Computed values

DFT (r2SCAN) run on Pd6Zn2As (P42/mnm) finished: mean Bader basin volume (Pd) = 15.9 Å³, mean Bader basin volume (Zn) = 11.1 Å³, mean Bader basin volume (As) = 13.7 Å³
DFT (r2SCAN) run on hexagonal CaPdZn (P-62m, No. 189) finished: mean Bader basin volume (Ca) = 13.6 Å³, mean Bader basin volume (Pd) = 27.0 Å³, mean Bader basin volume (Zn) = 18.8 Å³
DFT (r2SCAN) run on rhombohedral GaInPd2Sc4 (R-3m, No. 166) finished: mean Bader basin volume (Sc) = 11.7 Å³, mean Bader basin volume (Pd) = 27.1 Å³, mean Bader basin volume (In) = 26.7 Å³, mean Bader basin volume (Ga) = 26.5 Å³
r2SCAN+rVV10 run on C11H12BrClN2O2 (P-1) finished: mean Bader basin volume (C) = 9.9 Å³, mean Bader basin volume (H) = 5.0 Å³, mean Bader basin volume (O) = 18.5 Å³, mean Bader basin volume (N) = 12.9 Å³, mean Bader basin volume (Br) = 36.3 Å³, mean Bader basin volume (Cl) = 33.6 Å³
r2SCAN+U run on monoclinic FeO (C2/m, No. 12) finished: mean Bader basin volume (Fe) = 9.3 Å³, mean Bader basin volume (O) = 11.5 Å³
r2SCAN+rVV10 run on monoclinic Br6CaPbTl2 (P21/c, No. 14) finished: mean Bader basin volume (Tl) = 31.5 Å³, mean Bader basin volume (Ca) = 13.7 Å³, mean Bader basin volume (Pb) = 24.7 Å³, mean Bader basin volume (Br) = 39.0 Å³
DFT (r2SCAN) run on Cu2SnS3 (Cmc21) finished: mean Bader basin volume (Cu) = 13.9 Å³, mean Bader basin volume (Sn) = 19.0 Å³, mean Bader basin volume (S) = 24.4 Å³
r2SCAN+rVV10 run on KNaThCl6 (P-31c) finished: mean Bader basin volume (K) = 21.8 Å³, mean Bader basin volume (Na) = 9.1 Å³, mean Bader basin volume (Th) = 20.1 Å³, mean Bader basin volume (Cl) = 37.3 Å³
r2SCAN+rVV10 run on monoclinic Ca2Pb3SnTe6 (C2/m, No. 12) finished: mean Bader basin volume (Ca) = 15.0 Å³, mean Bader basin volume (Pb) = 27.4 Å³, mean Bader basin volume (Sn) = 25.8 Å³, mean Bader basin volume (Te) = 43.4 Å³
DFT (r2SCAN) run on CeHO (P4/nmm) finished: mean Bader basin volume (Ce) = 18.9 Å³, mean Bader basin volume (O) = 15.1 Å³, mean Bader basin volume (H) = 10.1 Å³
r2SCAN+rVV10 run on tetragonal KPPtS4 (I4/mcm, No. 140) finished: mean Bader basin volume (K) = 20.6 Å³, mean Bader basin volume (Pt) = 26.3 Å³, mean Bader basin volume (P) = 10.9 Å³, mean Bader basin volume (S) = 29.2 Å³
r2SCAN+rVV10 run on monoclinic P6Se18Zn4 (C2/m, No. 12) finished: mean Bader basin volume (Zn) = 14.4 Å³, mean Bader basin volume (P) = 15.0 Å³, mean Bader basin volume (Se) = 31.6 Å³
DFT (r2SCAN) run on tetragonal Ga2InZn (P4/mmm, No. 123) finished: mean Bader basin volume (Zn) = 15.6 Å³, mean Bader basin volume (In) = 22.5 Å³, mean Bader basin volume (Ga) = 19.3 Å³
DFT (r2SCAN) run on monoclinic CuSe3SrV (P21/m, No. 11) finished: mean Bader basin volume (Sr) = 19.0 Å³, mean Bader basin volume (Cu) = 13.0 Å³, mean Bader basin volume (V) = 11.2 Å³, mean Bader basin volume (Se) = 29.8 Å³
DFT (r2SCAN) run on tetragonal LaO8Sb2Y (I-4, No. 82) finished: mean Bader basin volume (La) = 17.1 Å³, mean Bader basin volume (Y) = 12.3 Å³, mean Bader basin volume (Sb) = 10.7 Å³, mean Bader basin volume (O) = 13.9 Å³
DFT (r2SCAN) run on rhombohedral La3Rh7Zn2 (R-3m, No. 166) finished: mean Bader basin volume (La) = 20.0 Å³, mean Bader basin volume (Rh) = 18.5 Å³, mean Bader basin volume (Zn) = 12.8 Å³
r2SCAN+rVV10 run on monoclinic BiDyK2Te4 (P2/m, No. 10) finished: mean Bader basin volume (K) = 22.5 Å³, mean Bader basin volume (Dy) = 18.1 Å³, mean Bader basin volume (Bi) = 26.3 Å³, mean Bader basin volume (Te) = 48.9 Å³
r2SCAN+rVV10 run on triclinic Rb2SSe2Sn (P-1, No. 2) finished: mean Bader basin volume (Rb) = 29.7 Å³, mean Bader basin volume (Sn) = 20.4 Å³, mean Bader basin volume (Se) = 45.5 Å³, mean Bader basin volume (S) = 36.5 Å³
r2SCAN+rVV10 run on Ca2Bi4Sb (I4/mmm) finished: mean Bader basin volume (Ca) = 15.6 Å³, mean Bader basin volume (Bi) = 39.6 Å³, mean Bader basin volume (Sb) = 32.7 Å³
DFT (r2SCAN) run on Rh3AgZn4 (P4/mmm) finished: mean Bader basin volume (Rh) = 16.4 Å³, mean Bader basin volume (Ag) = 17.3 Å³, mean Bader basin volume (Zn) = 11.0 Å³
DFT (r2SCAN) run on Ti3P (P42/n) finished: mean Bader basin volume (Ti) = 13.3 Å³, mean Bader basin volume (P) = 21.5 Å³
DFT (r2SCAN) run on monoclinic Cu2InSSe2 (Cc, No. 9) finished: mean Bader basin volume (Cu) = 14.4 Å³, mean Bader basin volume (In) = 20.1 Å³, mean Bader basin volume (Se) = 28.8 Å³, mean Bader basin volume (S) = 24.6 Å³
DFT (r2SCAN) run on triclinic bikitaite (Li2Al2Si4O11(OH)2·H2O) finished: mean Bader basin volume (Li) = 3.1 Å³, mean Bader basin volume (Al) = 3.6 Å³, mean Bader basin volume (H) = 2.6 Å³, mean Bader basin volume (Si) = 2.7 Å³, mean Bader basin volume (O) = 17.9 Å³
r2SCAN+rVV10 run on monoclinic S3SbSr (C2/m, No. 12) finished: mean Bader basin volume (Sr) = 21.0 Å³, mean Bader basin volume (Sb) = 21.6 Å³, mean Bader basin volume (S) = 30.5 Å³